Task: estimate the PBEsol + transition-state theory with r2SCAN vibrations result for Mo5Si3 (I4/mcm) (Mo excess of 0.2 at.%) (remark: the same calculation in r2SCAN missed its lab check on diffusion in compounds; a lower path may exist).
Answer: activation energy for net-transport (non-tracer) diffusion of Mo along the c axis at 300 °C 3.71 eV, log10 of the mass-transport (non-tracer) diffusion coefficient of Mo along the c axis in cm²/s at 100 °C -50.2, log10 of the mass-transport (non-tracer) diffusion coefficient of Mo along the c axis in cm²/s at 300 °C -32.7 and log10 of the mass-transport (non-tracer) diffusion coefficient of Mo along the c axis in cm²/s at 400 °C -27.9

Task: estimate the r2SCAN + transition-state theory with r2SCAN vibrations result for Al8Mo3 (C2/m) (stoichiometric crystal, cell with β = 101°) (remark: this method missed its lab check on diffusion in compounds; a lower path may exist).
Answer: diffusion activation energy Q of Mo along [010] for net transport, not tracer diffusion, at 300 °C 4.54 eV, log₁₀(Db / cm² s⁻¹) for net Mo transport at 100 °C (non-tracer) -62.9, log₁₀(Db / cm² s⁻¹) for net Mo transport at 300 °C (non-tracer) -41.6, log₁₀(Db / cm² s⁻¹) for net Mo transport at 400 °C (non-tracer) -35.6, D0 of Mo for net transport (not tracer), ∥ b 0.02 cm²/s and b-axis diffusion activation volume of Mo for net transport, not tracer diffusion 1.30 atomic volumes

Q: What does RPBE + transition-state theory with r2SCAN vibrations give for Al5Mo (R-3c) (0.2 at.% excess Mo) (remark: the same calculation in r2SCAN missed its lab check on diffusion in compounds; a lower path may exist)?
A: The activation energy for net-transport (non-tracer) diffusion of Mo along the c axis at 300 °C is 2.42 eV, the log10 of the mass-transport (non-tracer) diffusion coefficient of Mo along the c axis in cm²/s at 100 °C is -36.3, the log10 of the mass-transport (non-tracer) diffusion coefficient of Mo along the c axis in cm²/s at 300 °C is -24.8 and the log10 of the mass-transport (non-tracer) diffusion coefficient of Mo along the c axis in cm²/s at 400 °C is -21.7.

Q: What does RPBE + transition-state theory with r2SCAN vibrations give for Mo3Al (Pm-3n) (Al excess of 0.2 at.%) (remark: the same calculation in r2SCAN missed its lab check on diffusion in compounds; a lower path may exist)?
A: The Arrhenius activation energy of the Mo net-transport diffusion coefficient (not the tracer one) at 300 °C is 4.07 eV, the log10 D_Mo (cm²/s) at 100 °C, net transport, not tracer is -56.7, the log10 D_Mo (cm²/s) at 300 °C, net transport, not tracer is -37.5 and the log10 D_Mo (cm²/s) at 400 °C, net transport, not tracer is -32.2.

Q: What does RPBE + transition-state theory with r2SCAN vibrations give for Mo3Si (Pm-3n) (0.2 at.% excess Mo) (remark: the same calculation in r2SCAN missed its lab check on diffusion in compounds; a lower path may exist)?
A: The Arrhenius activation energy of the Mo net-transport diffusion coefficient (not the tracer one) at 300 °C is 3.54 eV, the log10 D_Mo (cm²/s) at 100 °C, net transport, not tracer is -48.3, the log10 D_Mo (cm²/s) at 300 °C, net transport, not tracer is -31.7 and the log10 D_Mo (cm²/s) at 400 °C, net transport, not tracer is -27.1.